Q: What does DFT-PBEsol give for CdGeTi2O6 in R3?
A: The hole mass (harmonic mean over directions) is 3.181 m_e.

Task: estimate the revTPSS result for WTeMoO9 in P2/m (remark: doubtful: the gap is so narrow that the bands may be inverted).
Answer: hole mass (harmonic mean over directions) 1.731 m_e

Task: estimate the DFT-r2SCAN result for Hf3Ti2O10 in I4/mmm (on the lattice of Hf3Zr2O10) (remark: doubtful).
Answer: hole mass (harmonic mean over directions) 0.666 m_e

Q: What does DFT-PBEsol give for sodium orthoantimonate (Na3SbO4) in P-43n (+2% biaxial strain in the (111) plane)?
A: The hole mass (harmonic mean over directions) is 3.178 m_e, the energy relative to the unstrained cell is 1.059 meV/atom and the mean in-plane stress, positive in tension is 0.585 GPa.

Task: estimate the LAK result for Tl2InI3 in Cmmm (at 1.5 GPa).
Answer: hole mass (harmonic mean over directions) 0.343 m_e

Task: estimate the DFT-PBE result for BaSrHf2O6 in Fm-3m (remark: doubtful).
Answer: hole mass (harmonic mean over directions) 1.242 m_e

Task: estimate the DFT-PBE result for ordered Sc0.75In0.25N in C2/m (+1.5% uniaxial strain along [001], other dimensions held).
Answer: hole mass (harmonic mean over directions) 0.481 m_e, energy relative to the unstrained cell 3.074 meV/atom and uniaxial stress, positive in tension 5.484 GPa

Q: What does SCAN give for CaPbZrTiO6 in Pm (+2% biaxial strain in the (010) plane) (remark: doubtful)?
A: The hole mass (harmonic mean over directions) is 1.931 m_e.